Task: estimate the PBEsol result for hexagonal diamond tin in P6$_3$/mmc (-3% biaxial strain parallel to (11$\bar{2}$0), zero out-of-plane strain).
Answer: mean NN distance 2.766 Å, shortest Sn–X distance (X in the first shell) 2.766 Å and maximum distance from Sn to its first-shell neighbors 2.777 Å

Q: What does PBE give for orthorhombic Fe1 Mg1 O2 in Pmmm (ε$_{biax}$ = +1% in the (001) plane)?
A: The V/N is 10.0 Å3/atom.

Q: What does LDA give for cubic Mg1 Mn2 S4 in Fd$\bar{3}$m?
A: The net magnetic moment μ is 0.57 Bohr magnetons per atom.

Q: What does PBEsol give for hexagonal Hf1 Re2 in P6$_3$/mmc (ε$_{biax}$ = -0.75% in the (0001) plane) (remark: without LO-TO splitting)?
A: The highest phonon wavenumber at q = 0 (without LO–TO splitting) is 262 cm-1.

Task: estimate the PBEsol result for CoPd in P4/mmm (+2% biaxial strain in the (001) plane).
Answer: unit-cell parameter a 2.682 Å, length of lattice vector c 3.605 Å, ρ 10.59 g/cm3, mean NN distance 2.616 Å, shortest Pd–X distance (X in the first shell) 2.616 Å and maximum distance from Pd to its first-shell neighbors 2.682 Å

Q: What does PBEsol give for orthorhombic BST50 in Pmm2?
A: The V/N is 12.4 Å3/atom.

Q: What does r²SCAN give for rhombohedral Ag1 Cd4 Ga2 Ir1 in R3m (remark: doubtful: it includes the strain energy of another functional's geometry)?
A: The enthalpy of formation is -0.01 eV per atom.

Q: What does PBEsol give for β-germanium nitride (-4.5% biaxial strain parallel to (0001), zero out-of-plane strain)?
A: The strain energy per atom is 80.77 meV atom⁻¹ and the mean biaxial stress (tension positive) is -23.90 GPa.

Q: What does LDA give for Ti2CN in P3m1 (-2.4% uniaxial strain along [0001])?
A: The theoretical band gap E$_g$ is 0.00 eV.

Q: What does AM05 give for a freestanding sheet of In1 S3 Sb1 (constrained to the BiSbS$_3$ lattice)?
A: The VBM depth below vacuum is 6.00 eV.

Q: What does PET-MAD-S 1.6 (machine-learned potential) give for orthorhombic Nb1 O6 Zr2 in Immm (-2.4% biaxial strain parallel to (001), zero out-of-plane strain)?
A: The strain energy per atom is 25.38 meV atom⁻¹ and the mean biaxial stress (tension positive) is -16.59 GPa.

Task: estimate the GLLB-SC result for monoclinic Hg1 I1 N1 in P2$_1$/c (under an applied pressure of 4 GPa).
Answer: hole effective mass m$_h$* harmonically averaged over directions 0.392 m0